crystal	space group	system	theory	result
Fe-Co-Ni compound Fe4Co3Ni	Cmmm	+0.75% uniaxial strain along [010]	PBEsol	net magnetic moment 2.1 μB per atom
WMoB2	I-4m2	-	MACE-MPA-0 (machine-learned potential)	volume 10 Å³ per atom
Pd2GeSi2	I4/mmm	-	PBEsol	formation energy -0.3 eV per atom
Na2H3CO4F	P21/m	+1% biaxial strain in the (010) plane	SevenNet-0 (machine-learned potential)	volume 11 Å³ per atom